First-principles data

r²SCAN gives a tetragonal Mg5AgIn4(100) slab in P4/mmm, no. 123 (terminated by In (out of AgIn4), with 2 Mg (out of 5 Mg), AgIn3 (out of AgIn4) and 5 Mg beneath and, on the other side, terminated by In (out of AgIn4), with 3 Mg (out of 5 Mg), AgIn3 (out of AgIn4) and 5 Mg beneath) a mean E_surf of 0.70 J m-2 and a directionally averaged mean tensile surface stress f of 1.2 N/m. r²SCAN gives an orthorhombic LaPtZn3(001) slab in Cmcm, no. 63 (LaPtZn-terminated, with 2 Zn beneath and, on the other side, terminated by 2 Zn, with LaPtZn beneath) a mean E_surf of 1.21 J m-2 and a directionally averaged mean tensile surface stress f of 0.0 N/m.